Computed values

rev-vdW-DF2 predicts that the surface reaction CH₃CH₂OH_ads → CH₂CH₂OH_ads + H_ads on Ru(0001) with 9.8 × 10¹⁴ cm⁻² of preadsorbed CO (lateral cell area: 1.02 nm²) (remark: this method missed its lab check on clean surfaces' barriers; any barrier to entering the layer is left out) has an energy of the transition state relative to the gas-phase reactant of 0.00 eV. optB88-vdW//rev-vdW-DF2 predicts that (CH₃)₂NNH₂* → CH₃N(CH₂)NH₂* + H* on Rh(111) at an hfac precoverage of 1.3 nm⁻² (1.57 nm² cell, hfac: hexafluoroacetylacetonate) (remark: the same calculation in rev-vdW-DF2 missed its lab check on clean surfaces' barriers; any barrier to entering the layer is left out) has an energy of the transition state relative to the gas-phase reactant of -1.50 eV.